When the reaction O-H* + GeH4 → O-GeH3* + H2 (first ligand exchange) on hydroxylated α-cristobalite SiO2(101) (single silanols, 4.9 OH/nm²) (A_cell = 1.63 nm²) is calculated with transition-state theory on HSE06-D3(BJ)//r2SCAN+rVV10 with a CCSD(T) cluster correction (remark: r2SCAN+rVV10 missed its lab check on barriers), the base-10 logarithm of the forward reaction rate (s⁻¹ per vacant site) for the gaseous reactant at 1 Torr and 100 °C is -23.7, the base-10 logarithm of the forward reaction rate (s⁻¹ per vacant site) for the gaseous reactant at 1 Torr and 200 °C is -18.1, the base-10 logarithm of the forward reaction rate (s⁻¹ per vacant site) for the gaseous reactant at 1 Torr and 300 °C is -14.4, the base-10 logarithm of the forward reaction rate (s⁻¹ per vacant site) for the gaseous reactant at 1 Torr and 400 °C is -11.8, the log10 surface reaction rate constant (s⁻¹, from the adsorbed state, 100 °C) is -17.3 and the log10 surface reaction rate constant (s⁻¹, from the adsorbed state, 200 °C) is -11.2.